| crystal | space group | case | theory | remark | result | experiment |
|---|---|---|---|---|---|---|
| Ti3Si4C7 | No. 160 | - | HSE06 | - | calculated widest band gap in the vicinity of the Fermi level 1.512 eV; calculated energy of the lowest unoccupied state relative to the highest occupied state 1.512 eV | - |
| TiCu6Al6 | No. 12 | - | SOGGA11 | - | DOS near EF (about ±0.4 eV) 0.329 states/eV per atom | - |
| GeO2(010) surface | No. 9 | 13.4 Å thick film | LDA | doubtful: the cells may differ in a second way, such as a distortion that only some of them made, so their differences needn't come from the stated change | calculated minimum direct band gap 2.347 eV | bulk GeO2 (rutile, P42/mnm): band gap 4.68 eV |
| Y2RuCoSi2 | No. 115 | neutral H interstitial defect (H_i), supercell size: 24 atoms, reference: pure elements | r2SCAN | - | formation energy -0.7 eV | - |
| InBPAs | No. 25 | neutral vacant In site (VIn), 32-atom simulation cell | HSE06 | - | DOS near EF (about ±0.4 eV) 0.128 states/eV per atom | - |
| ZrTiZnGa | I-4m2 | - | HSE06 | doubtful: it includes the strain energy of another functional's geometry | ΔEf -0.4 eV per atom | - |
| RuAg2Zn5 | No. 69 | neutral vacant Ag site (VAg), 32-atom simulation cell | r2SCAN+SOC | - | DOS near EF (about ±0.4 eV) 0.332 states/eV per atom | - |
| Cd4Zn4S5Te3 | No. 156 | Br incorporated on the S sublattice (BrS) (site 5 of 5), 1 of 15 replaced | PBEsol | doubtful | M_tot per cell 0.326 μB; maximum local spin moment 0.018 μB | - |
| Pt3Si | No. 12 | Sb incorporated on the Si sublattice (SbSi), 1 of 8 replaced | r2SCAN | - | ΔE_sub 1.9 eV | - |
| Ca3Mg2In3 | Immm | (010) surface, 12.3 Å film | PET-OMAD-S (machine-learned potential) | - | specific surface energy 0.6 J/m2 | - |
| SrMg3Cu(001) surface | No. 11 | 13.7 Å thick film | HSE06 | doubtful: it includes the strain energy of another functional's geometry | specific surface energy 0.7 J/m2 | - |
| Zr4RuRh | No. 123 | neutral Zr on the Rh site (ZrRh), supercell size: 24 atoms, reference: pure elements | AM05 | doubtful: it includes the strain energy of another functional's geometry | formation energy 2.2 eV | - |
| LaLuO3(11-20) surface | No. 156 | 3.7 Å thick film | r2SCAN | - | VBM depth below vacuum 4.7 eV | - |
| Al4As3Sb | No. 121 | Sn incorporated on the Sb sublattice (SnSb), 1 of 4 replaced | PBEsol | - | ΔE_sub 1.3 eV | - |
| pyrite-type CdO2 | - | neutral vacant Cd site (VCd), 24-atom supercell, Cd-rich conditions | MS1 | doubtful: it includes the strain energy of another functional's geometry | formation energy 3.6 eV | - |
| CdZn7O8 | No. 156 | neutral vacant Zn site (VZn) (site 3 of 7), supercell size: 48 atoms, reference: pure elements | PBEsol | doubtful | formation energy 5.7 eV | - |
| AgSbS2 | No. 2 | Mn incorporated on the Ag sublattice (MnAg) (2-fold site), 1 of 8 replaced | PBEsol | doubtful: the moment doesn't fit the electron count, so bands are partly filled on this k-mesh | M_tot per cell 4.663 μB; maximum local spin moment 3.917 μB | - |
| Hf6Fe5Ni | No. 71 | - | HSE06 | - | DOS near EF (about ±0.4 eV) 0.392 states/eV per atom | - |
| Hf2AlN MAX phase | P63/mmc | (10-10) surface, 13.7 Å film | PBEsol | - | vacuum work function 3.9 eV | - |
| InGa3Te3Se | No. 156 | Bi incorporated on the Se sublattice (BiSe), 1 of 4 replaced | r2SCAN+D3(BJ) | - | lattice parameter a 4.098 Å; c-axis lattice parameter 16.90 Å; average nearest-neighbor distance at the 3-coordinate dopant site 2.816 Å; lattice volume change on a per-atom basis 1.139 % | - |
| AuNiSb(110) surface | No. 216 | 4.2 Å thick film | PBEsol | - | specific surface energy 1.1 J/m2 | - |
| BaRuP(101) surface | No. 129 | 3.7 Å thick film | r2SCAN | - | DOS near EF (about ±0.2 eV) 1.022 states/eV per atom | - |
| monoclinic LaNbO4 | - | Mo incorporated on the La sublattice (MoLa), 1 of 4 replaced | RS-DDH | - | calculated energy of the lowest unoccupied state relative to the highest occupied state 3.212 eV; M_tot per cell 3 μB; maximum local spin moment 2.526 μB | - |
| Cs2Cd2SnTe4(010) surface | No. 12 | 7.0 Å thick film | SevenNet-l3i5 (machine-learned potential) | - | specific surface energy 0.2 J/m2 | - |
| ZrTiPd14 | No. 123 | - | HISS | - | DOS near EF (about ±0.4 eV) 0.456 states/eV per atom | - |
| Sc2ZnN | No. 63 | - | GAM | - | DOS near EF (about ±0.2 eV) 0.556 states/eV per atom | - |
| Ca2RuRh3Si4 | P-4m2 | Au substituting for Rh (site 2 of 3), 1 in 12 | r2SCAN | - | ΔE_sub 1.8 eV | - |
| CoPd2(001) surface | No. 139 | 11.1 Å thick film | HSE06 | - | calculated energy band gap 0.0 eV | - |
| 1T-SiTe2 | P-3m1 | Sb substituting for Te, 1 in 36 | PET-OMAD-S (machine-learned potential) | doubtful: it includes the strain energy of another functional's geometry | ΔE_sub 0.6 eV | - |
| TiMo4S8Se2 | No. 8 | two-dimensional crystal, 2L | HSE06+D3(BJ) | doubtful | vacuum work function 5.9 eV | - |
| Ba3SrCa2 | P4/mmm | (110) surface, 9.9 Å film | r2SCAN | - | specific surface energy 0.4 J/m2 | - |
| Cd2ZnS2Te | No. 44 | - | PET-MAD-S 1.6 (machine-learned potential) | without LO-TO splitting | ω_max(Γ) 285 cm^-1 | - |